Relaxed structures from a DFT study of Al(CH3)2 adsorbed on Al/Rh-terminated RhAl(110) precovered with 9.9 Al per nm²

They can include metastable forms and reference structures, such as a clean host or a free molecule. Learned potentials proposed many of the starting structures, and made any amorphous part.

A slab (Al43C2H6Rh32), relaxed in rev-vdW-DF2 with the first 32 atoms held:
83
Lattice="10.3569 0 0 -3.4523 9.7646 0 0 0 25" pbc="T T F"
Rh 0.863 1.221 6
Al 3.452 1.221 6
Rh 6.042 1.221 6
Al 8.631 1.221 6
Al 0 3.662 6
Rh 2.589 3.662 6
Al 5.178 3.662 6
Rh 7.768 3.662 6
Rh -0.863 6.103 6
Al 1.726 6.103 6
Rh 4.315 6.103 6
Al 6.905 6.103 6
Al -1.726 8.544 6
Rh 0.863 8.544 6
Al 3.452 8.544 6
Rh 6.042 8.544 6
Al 0 0 8.114
Rh 2.589 0 8.114
Al 5.178 0 8.114
Rh 7.768 0 8.114
Rh -0.863 2.441 8.114
Al 1.726 2.441 8.114
Rh 4.315 2.441 8.114
Al 6.905 2.441 8.114
Al -1.726 4.882 8.114
Rh 0.863 4.882 8.114
Al 3.452 4.882 8.114
Rh 6.042 4.882 8.114
Rh -2.589 7.324 8.114
Al 0 7.324 8.114
Rh 2.589 7.324 8.114
Al 5.179 7.324 8.114
Al 3.435 1.201 10.232
Rh 6.03 1.229 10.178
Al 8.645 1.238 10.241
Rh 2.578 3.646 10.178
Al 5.189 3.671 10.218
Rh 7.775 3.674 10.236
Rh -0.879 6.11 10.236
Al 1.723 6.087 10.213
Rh 4.322 6.111 10.194
Rh 0.848 8.547 10.203
Rh 6.084 8.53 10.227
Al 3.463 8.555 10.19
Rh 0.872 1.213 10.259
Al -0.001 3.646 10.27
Al 6.92 6.108 10.279
Al -1.721 8.535 10.295
Rh 7.73 0.01 12.255
Rh 4.268 2.437 12.284
Al 6.861 2.412 12.323
Al 3.473 4.834 12.262
Rh 0.944 4.92 12.337
Al 0.046 7.305 12.32
Rh 2.613 7.339 12.296
Al 5.204 7.319 12.315
Al 1.75 9.748 12.341
Rh 9.452 2.405 12.439
Al 1.688 2.47 12.432
Al -1.646 4.867 12.373
Rh 6.001 4.907 12.384
Al -3.408 9.74 12.369
Rh -0.816 9.742 12.483
Rh -2.534 7.325 12.631
Al 2.014 5.96 14.316
Al 3.721 1.196 14.414
Al 5.229 3.505 14.43
Al 3.632 8.449 14.362
Al 8.94 0.776 14.459
Al 7.269 5.636 14.61
Al 8.225 3.235 14.681
Al -1.19 8.434 14.682
Al 6.512 8.147 14.81
Al 6.345 1.128 15.031
Al 4.661 6.038 15.059
H -0.002 6.197 15.332
H 1.167 7.645 15.426
C 0.154 7.245 15.66
H 0.943 0.326 16.392
C -2.403 8.997 16.364
H 0.078 7.25 16.76
H 7.062 8.592 16.893
H -1.589 8.701 17.049

A slab (Al43C2H6Rh32), relaxed in rev-vdW-DF2 with the first 32 atoms held:
83
Lattice="10.3569 0 0 -3.4523 9.7646 0 0 0 25" pbc="T T F"
Rh 0.863 1.221 6
Al 3.452 1.221 6
Rh 6.042 1.221 6
Al 8.631 1.221 6
Al 0 3.662 6
Rh 2.589 3.662 6
Al 5.178 3.662 6
Rh 7.768 3.662 6
Rh -0.863 6.103 6
Al 1.726 6.103 6
Rh 4.315 6.103 6
Al 6.905 6.103 6
Al -1.726 8.544 6
Rh 0.863 8.544 6
Al 3.452 8.544 6
Rh 6.042 8.544 6
Al 0 0 8.114
Rh 2.589 0 8.114
Al 5.178 0 8.114
Rh 7.768 0 8.114
Rh -0.863 2.441 8.114
Al 1.726 2.441 8.114
Rh 4.315 2.441 8.114
Al 6.905 2.441 8.114
Al -1.726 4.882 8.114
Rh 0.863 4.882 8.114
Al 3.452 4.882 8.114
Rh 6.042 4.882 8.114
Rh -2.589 7.324 8.114
Al 0 7.324 8.114
Rh 2.589 7.324 8.114
Al 5.179 7.324 8.114
Al 3.437 1.204 10.223
Rh 6.041 1.228 10.184
Rh 2.577 3.648 10.174
Al 5.194 3.682 10.21
Rh 7.776 3.672 10.243
Rh -0.882 6.108 10.233
Al 1.716 6.085 10.206
Rh 4.319 6.113 10.194
Rh 0.846 8.546 10.191
Rh 6.076 8.537 10.232
Al 3.467 8.561 10.201
Rh 0.874 1.213 10.255
Al 8.645 1.233 10.257
Al -0.004 3.641 10.272
Al 6.918 6.111 10.285
Al -1.725 8.531 10.292
Rh 7.739 0.008 12.312
Al 6.867 2.414 12.331
Rh 4.281 2.465 12.251
Al 3.457 4.844 12.275
Rh 0.929 4.918 12.323
Al 0.021 7.314 12.331
Rh 2.584 7.337 12.277
Al 5.173 7.313 12.312
Al 1.756 9.738 12.31
Al 1.69 2.473 12.433
Al -1.653 4.868 12.379
Rh 5.994 4.912 12.392
Al -3.393 9.747 12.367
Rh 9.457 2.394 12.457
Rh -0.795 9.753 12.469
Rh -2.574 7.323 12.601
Al 3.781 1.215 14.332
Al 1.963 5.977 14.31
Al 5.288 3.47 14.433
Al 3.572 8.394 14.369
Al 9.011 0.755 14.552
Al 7.287 5.638 14.645
Al 8.244 3.216 14.679
Al -1.209 8.456 14.712
Al 6.331 8.049 14.756
Al 6.4 1.099 15.018
Al 4.602 5.956 15.007
H -0.048 6.092 15.184
H 1.092 7.562 15.446
C 0.079 7.111 15.601
H 1.203 0.71 16.171
C -1.719 9.529 16.361
H -0.051 7.04 16.693
H -0.763 9.763 16.87
H -2.316 8.951 17.086

A slab (Al42Rh32), relaxed in rev-vdW-DF2 with the first 32 atoms held:
74
Lattice="10.3569 0 0 -3.4523 9.7646 0 0 0 25" pbc="T T F"
Rh 0.863 1.221 6
Al 3.452 1.221 6
Rh 6.042 1.221 6
Al 8.631 1.221 6
Al 0 3.662 6
Rh 2.589 3.662 6
Al 5.178 3.662 6
Rh 7.768 3.662 6
Rh -0.863 6.103 6
Al 1.726 6.103 6
Rh 4.315 6.103 6
Al 6.905 6.103 6
Al -1.726 8.544 6
Rh 0.863 8.544 6
Al 3.452 8.544 6
Rh 6.042 8.544 6
Al 0 0 8.114
Rh 2.589 0 8.114
Al 5.178 0 8.114
Rh 7.768 0 8.114
Rh -0.863 2.441 8.114
Al 1.726 2.441 8.114
Rh 4.315 2.441 8.114
Al 6.905 2.441 8.114
Al -1.726 4.882 8.114
Rh 0.863 4.882 8.114
Al 3.452 4.882 8.114
Rh 6.042 4.882 8.114
Rh -2.589 7.324 8.114
Al 0 7.324 8.114
Rh 2.589 7.324 8.114
Al 5.179 7.324 8.114
Rh 0.861 1.222 10.233
Al 3.435 1.208 10.224
Rh 6.041 1.228 10.191
Rh 2.576 3.655 10.187
Al 5.193 3.682 10.213
Rh 7.782 3.661 10.226
Rh -0.865 6.104 10.233
Al 1.709 6.091 10.224
Rh 4.315 6.111 10.191
Rh 0.85 8.537 10.188
Rh 6.057 8.543 10.225
Al 3.467 8.564 10.213
Al 8.641 1.223 10.265
Al 0.003 3.649 10.277
Al 6.915 6.105 10.266
Al -1.722 8.531 10.277
Al 6.884 2.426 12.321
Rh 4.297 2.469 12.274
Al -1.648 4.849 12.346
Al 3.473 4.854 12.288
Al 5.159 7.309 12.321
Rh 2.572 7.351 12.276
Al -3.375 9.731 12.345
Al 1.747 9.736 12.291
Rh 2.657 0.05 12.363
Rh 7.732 0.016 12.367
Rh 9.474 2.387 12.44
Al 1.692 2.474 12.439
Rh 0.931 4.931 12.363
Rh 6.004 4.898 12.369
Rh 7.749 7.268 12.441
Al -0.033 7.357 12.439
Al 3.749 1.125 14.327
Al 2.023 6.004 14.325
Al 5.327 3.472 14.418
Al 3.605 8.356 14.416
Al 9.117 0.75 14.588
Al 7.39 5.632 14.589
Al 8.324 3.209 14.655
Al 6.602 8.092 14.655
Al 6.468 1.106 14.979
Al 4.741 5.99 14.98
